Simulation summary

According to r2SCAN+rVV10, Zn4(P2S6)3 [C2/m, No. 12] has an E_form of -0.45 eV atom⁻¹.
According to r2SCAN+rVV10, a random alloy of Bi8Te6.75Se2.25 [R-3m] has an E_form of -0.27 eV atom⁻¹.
At the r2SCAN+rVV10 level, a random alloy of Bi1.792Sb0.208S3 [Pnma] shows an E_form of -0.44 eV atom⁻¹.
At the r²SCAN level, a random alloy of SrRu0.5As1.5O6 [P-31m, No. 162] shows an E_form of -1.86 eV atom⁻¹.